DFT results

According to HSE06, trigonal Ag$_{2}$F$_{8}$Hf (P-3m1) has a largest unsigned sphere-projected magnetic moment among silver sites of 0.58 μ_B.

According to r2SCAN, Fr2GdF6 (P-62m) has a Gd 5d contribution to N(E$_{F}$) in states per eV per Gd atom of 0.007, a Gd 4f contribution to N(E$_{F}$) in states per eV per Gd atom of 0.033 and a F 2p contribution to N(E$_{F}$) in states per eV per F atom of 1.50.

At the r2SCAN level, hexagonal Fe$_{3}$GeZr$_{2}$ (P6$_{3}$/mmc) shows an average Bader volume of Zr of 14.4 Å³, an average Bader volume of Fe of 14.5 Å³ and an average Bader volume of Ge of 18.1 Å³.

According to r2SCAN, monoclinic AgBa$_{2}$Ga (P2$_{1}$/m) has a Ba 5d contribution to N(E$_{F}$) in states per eV per Ba atom of 0.40, an Ag 4d contribution to N(E$_{F}$) in states per eV per Ag atom of 0.022, a Ga 4s contribution to N(E$_{F}$) in states per eV per Ga atom of 0.019 and a Ga 4p contribution to N(E$_{F}$) in states per eV per Ga atom of 0.40.

According to r2SCAN, rhombohedral Ca$_{4}$O$_{6}$Rh (R-3c) has a number of 4d electrons per rhodium atom in filled states of 7.0, an occupied Rh 4d band center relative to the Fermi level of -3.62 eV, a number of 2p electrons per oxygen atom in filled states of 5.2 and an occupied O 2p band center relative to the Fermi level of -2.96 eV.

At the r2SCAN level, cubic AgCaInZn (F-43m) shows an absorption cross section per unit volume of a small sphere in water from 400 to 700 nm of 18 μm²/μm³ and an absorption cross section per unit volume of a small sphere in water from 700 to 1350 nm of 3.4 μm²/μm³.

At the r²SCAN+U+rVV10 level, TlMnCl3 (Pnma) shows an E above hull of 0.0 meV per atom, a density of 4.93 g/cc and a formation enthalpy with spin-orbit coupling of -1.444 eV atom⁻¹. Measurements on TlMnCl3 (phase not stated) find a density of 4.76 g/cm³ (immersion in toluene).

At the r2SCAN level, rhombohedral PtY$_{2}$Zn$_{16}$ (R3m) shows a bulk modulus K of 100 GPa.